Computed values

SevenNet-l3i5 (machine-learned potential) predicts that the (001) facet of NaCl-type CrTe (14.3 Å slab) has a specific surface energy of 0.40 J m-2.
vdW-DF-cx gives the (110) facet of LuNaSSe (I41md) (11.9 Å slab) an electron affinity χ of 2.72 eV.
RPBE gives Co2Hf (Fd-3m) a D(E) averaged from about 0.4 eV below to about 0.4 eV above EF of 1.283 states/eV per atom.
rSCAN gives Ca12GeO4Si3 (Pmm2) (remark: doubtful: it includes the strain energy of another functional's geometry) an enthalpy of formation of -1.67 eV/atom.
HSE06@PBE gives the (110) facet of cubic CdS (F-43m) (6.2 Å slab) an electron affinity χ of 3.90 eV. Experiment gives CdS (P63mc) an electron affinity of 4.5 eV (approximate value).
HSE06@PBE gives the (11-20) surface of ZnSiN2 (P3m1) (9.1 Å film) an electron affinity χ of 3.61 eV.
DFT-PBE gives the (11-20) facet of HgMg3S3Se (P3m1) (4.1 Å slab) an electron affinity χ of 3.51 eV.
DFT (LDA) predicts that the (11-20) facet of ordered Sn0.25Si0.25Ge0.5 (P3m1) (film thickness: 6.1 Å, termination: H) has a VBM depth below vacuum of 5.14 eV.
rSCAN predicts that zinc-blende GaN has a calculated widest band gap in the vicinity of the Fermi level of 2.354 eV and a calculated energy of the lowest unoccupied state relative to the highest occupied state of 2.354 eV. Experimentally, GaN (F-43m) has a band gap of 3.3 eV (zincblende, direct).
RPBE gives the (11-20) surface of CdSnAs2 (R-3m) (7.9 Å film) (remark: doubtful: it includes the strain energy of another functional's geometry) a specific surface energy of 0.25 J m-2.
SevenNet-l3i5+D3(BJ) (machine-learned potential) predicts that Bi_Se[0] (site 6 of 6) in BiSb3Se6 (Cm) (vs. pure elements, 30 atoms/cell) has a defect formation energy of 1.57 eV.
DFT-r2SCAN gives the (001) facet of NaO2Sb (C2/c) (10.9 Å slab) a specific surface energy of 0.48 J m-2.
DFT-PBEsol gives the (100) surface of Cu2Sb-type MnAlGe (P4/nmm) (5.8 Å film) a specific surface energy of 1.69 J m-2.
PET-OMat-S (machine-learned potential) predicts that Al5AsGaPSb4 (Pm) has an enthalpy of formation of -0.24 eV/atom.
DFT-PBE gives Cr (Im-3m) (remark: doubtful) a lattice parameter a of 2.846 Å, a density of 7.492 g/cc, a mean nearest-neighbor separation of 2.465 Å and a minimum atomic pair distance r_min of 2.465 Å. Experimentally, Cr (Im-3m) has a = 2.88 Å (bcc, 298 K) and a density of 7.2 g/cm³ (bcc, 293 K).
DFT-r2SCAN predicts that AlB8GaLu2 (Amm2) has a lattice parameter a of 3.557 Å, a lattice parameter b of 9.244 Å, a c of 7.257 Å, a density of 7.420 g/cc, a mean nearest-neighbor separation of 1.961 Å and a minimum atomic pair distance r_min of 1.706 Å.
PBE+D3(BJ) gives an atomically thin sheet of SSe2Sn2Te (P2/m) (2-layer stack) a cleavage energy of 0.36 J m-2.
DFT-PBE predicts that the (100) facet of AlCo (Pmmn) (9.4 Å slab) has a workfunction of 4.29 eV.
DFT-HSE06 predicts that Nb_Ti in O4SiTi (C2) (1-in-6 replacement) has a calculated widest band gap in the vicinity of the Fermi level of 4.267 eV, a calculated energy of the lowest unoccupied state relative to the highest occupied state of 1.326 eV, a net μ_spin per cell of 1 μB and a maximum spin magnetic moment on a single atom of 0.326 μB.
MACE-MPA-0+D3(BJ) (machine-learned potential) predicts that an atomically thin sheet of I2Li4O (I4/mmm) (1 monolayer) has a cleavage energy of 0.50 J m-2.
DFT-PBEsol predicts that Sn_Si[0] (site 3 of 4) in C3Ge2Si4Sn (P3m1) (vs. pure elements, 30 atoms/cell) has a defect formation energy of -0.01 eV.
PW91 predicts that beta-GaLiO2 has a calculated VBM–CBM gap of 3.44 eV. Measurements on it find a band gap of 5.6 eV (orthorhombic).
DFT-PBE gives the (100) surface of Ti6CN5 (C2/m) (4.5 Å film) a specific surface energy of 2.74 J m-2.
MACE-MPA-0 (machine-learned potential) gives the (010) facet of ordered Sn0.5Ge0.5O2 (Cmmm) (9.8 Å slab) a specific surface energy of 1.09 J m-2.